DFT results

| Crystal | Symmetry | Case | Functional | Remark | Result |
|---|---|---|---|---|---|
| praseodymium palladium nickel silicide (Pr₃PdNi₄Si) | Imma, orthorhombic | - | DFT-PBE | - | lattice constant a 7.269 Å; lattice constant b 12.53 Å; lattice constant c 7.332 Å |
| Al<sub>2</sub>HfO<sub>6</sub>Pb | #121 | - | DFT-PBEsol | - | volume 10.3 Å³ per atom |
| Ba<sub>2</sub>O<sub>6</sub>SnTi | #123 | input structure in space group P4/mmm | DFT (r2SCAN) | - | theoretical smallest direct gap 3.248 eV |
| CaHf<sub>2</sub>O<sub>6</sub>Pb | #123 | - | DFT-PBEsol | - | density 8.421 g/cm³; mean distance to the nearest neighbour 2.212 Å; lattice constant a 4.101 Å; lattice constant c 8.209 Å; mean distance from the Ca site to its 12 nearest neighbours 2.864 Å |
| In4GaAlN6 | Cm | +2% uniaxial strain along [001], other dimensions held | DFT-PBEsol | - | energy relative to the unstrained cell 4.016 meV/atom; uniaxial stress, positive in tension 4.699 GPa |
| CdO<sub>2</sub>Sn | #99 | - | DFT (LDA) | - | volume 16.2 Å³ per atom |
| Ag<sub>4</sub>Bi | #68 | pressurized to 1 GPa | DFT (r2SCAN) | - | lattice constant a 5.646 Å; lattice constant b 15.17 Å; lattice constant c 4.941 Å; density 10.05 g/cm³; mean distance to the nearest neighbour 2.835 Å; shortest distance from Ag to its first shell of neighbours 2.808 Å |
| CuIn<sub>5</sub>S<sub>4</sub>Se<sub>4</sub> | #35 | uniaxial strain ε = -3% along [010] | DFT (r2SCAN) | - | longest distance from In to its first shell of neighbours 2.645 Å; mean transverse strain 0.727 % |
| CO<sub>6</sub>Si<sub>2</sub> | #21 | - | DFT (LDA) | doubtful | hole mass (harmonic mean over directions) 2.421 m_e |
| La<sub>3</sub>LuO<sub>6</sub> | #8 | - | MACE-MPA-0 (machine-learned potential) | - | lowest optical phonon at the zone centre (negative if imaginary) 61.18 cm⁻¹ |
| MoSe<sub>4</sub>W | - | two-dimensional crystal, cell parameters taken from WMoS<sub>4</sub> | LAK | - | ionization potential 5.18 eV |
| LiNa<sub>3</sub>S<sub>4</sub> | #164 | - | mBJ | - | mean electron mass 0.68 electron masses |
| ZrSiC2 | P63mc | -1% biaxial strain in the (0001) plane | DFT-PBEsol | - | lattice constant a 3.252 Å; lattice constant c 11.29 Å; density 4.603 g/cm³; mean distance to the nearest neighbour 1.965 Å; shortest distance from C to its first shell of neighbours 1.899 Å; longest distance from C to its first shell of neighbours 2.104 Å |
| BaSrZrTiO6 | F-43m | at 5 GPa | DFT-PBEsol | - | theoretical band gap 2.42 eV |
| NiTi<sub>2</sub> | #225 | - | revPBE | - | density of states within about 0.2 eV of the Fermi level 1.751 states/eV per atom |
| KLaO<sub>6</sub>Sn<sub>2</sub> | #123 | - | DFT-PBEsol | - | volume 13.4 Å³ per atom |
| InGaNAs | P3m1 | +3% uniaxial strain along [0001] | PBE+D3(BJ) | - | theoretical band gap 0.00 eV |
| GeSSe | #156 | - | PET-MAD-S 1.6+D3(BJ) (machine-learned potential) | - | shear modulus (Hill average) 19.75 GPa; Young's modulus (Hill average) 50.86 GPa; elastic constant C11 128.6 GPa; elastic constant C12 56.28 GPa; elastic constant C13 12.01 GPa; elastic constant C33 34.49 GPa |
| Al<sub>2</sub>Cu<sub>2</sub>Ga | #156 | pressurized to 8 GPa | LAK | - | density of states within about 0.2 eV of the Fermi level 0.203 states/eV per atom |
| In<sub>3</sub>O<sub>6</sub>Sc | #146 | - | DFT-PBEsol | doubtful | hole mass (harmonic mean over directions) 1.950 m_e |
| AlAsPSb | #156 | - | PET-OMat-S (machine-learned potential) | - | volume 28.4 Å³ per atom |
| Ba<sub>2</sub>O<sub>6</sub>PbZr | #123 | uniaxial strain ε = -3% along [001] | PET-OMAD-S+D3(BJ) (machine-learned potential) | - | energy relative to the unstrained cell 11.35 meV/atom; uniaxial stress, positive in tension -8.491 GPa |
| Bi<sub>6</sub>Ni<sub>6</sub>Pd<sub>14</sub>Sb | #148 | - | DFT-PBE | - | lattice constant a 11.94 Å; lattice constant c 11.16 Å |
| LaLuO<sub>8</sub>Ta<sub>2</sub> | #5 | -1.2% isotropic strain within the (100) plane | DFT-PBEsol | - | volume 12.5 Å³ per atom |